According to r2SCAN, CdSe (space group F-43m) (in tension along [100], other stresses relaxed) (remark: not checked against measurements; approximate; only a few wavevectors were tested) has a true stress at the onset of the first instability (elastic) of 11.3 GPa and a nominal tensile strain at the onset of instability of 26.0 %.
At the r2SCAN level, scandium trialuminide (space group Pm3̄m) (L12 structure, in uniaxial strain normal to (110), lateral lattice held) (remark: not checked against measurements; approximate; only a few wavevectors were tested) shows a true stress at the onset of the first instability (soft phonon mode) of 14.7 GPa and a nominal tensile strain at the onset of instability of 22.4 %.
At the r2SCAN level, CaO (space group Fm-3m) (in tension along [110], other stresses relaxed) (remark: not checked against measurements; approximate; only a few wavevectors were tested) shows a true stress at the onset of the first instability (soft phonon mode) of 20.4 GPa and a nominal tensile strain at the onset of instability of 15.1 %.
At the r2SCAN level, Rh (space group Fm-3m) (in shear on (110) along [1-10], other stresses relaxed) (remark: not checked against measurements; run without spin, though a magnetic state lies lower at the highest stress; approximate; only a few wavevectors were tested) shows a true stress at the onset of the first instability (soft phonon mode) of 17.6 GPa and an engineering shear strain γ at first instability of 17.1 %.